Calculated properties

Q: What does r2SCAN meta-GGA give for Ba4SiP in P4/mmm?
A: The volume is 40.2 Å3/atom.

Q: What does r2SCAN meta-GGA give for trigonal B₆P₂AsSb₃ in P3m1, No. 156?
A: The E_form is 0.11 eV/atom.